HSE06 hybrid DFT run on Zr5TaRu8Ga2 (P2/m), ε_biax = +0.8% in the (100) plane finished: D(E) averaged from about 0.4 eV below to about 0.4 eV above E_F = 0.228 states/eV per atom, strain energy per atom = 2.320 meV/atom, mean in-plane normal stress in the tension-positive convention = 2.845 GPa
HSE06 hybrid DFT run on Zn2Sb2O7 (C2/m), +1.2% uniaxial strain along [001] finished: unit cell dimension a = 6.197 Å, b-axis length = 9.608 Å, c lattice constant = 5.412 Å, volumetric mass density = 5.019 g cm⁻³, mean NN distance = 1.926 Å, minimum first-shell coordination distance d_min of Sb = 1.893 Å
DFT (PBEsol) run on Mg2SSe (P3m1) finished: cell volume per atom = 24.3 Å³ per atom
LAK run on ZrCoNiZn (F222), ε_biax = +3% in the (110) plane finished: D(E) averaged from about 0.2 eV below to about 0.2 eV above E_F = 0.490 states/eV per atom, average Fermi velocity = 3.935 10⁵ m/s